Computed values

formula; space group; theory; bulk modulus K [GPa]
Cs2NaLiTe2; P-4m2; PET-OMat-S+D3(BJ) (machine-learned potential); 17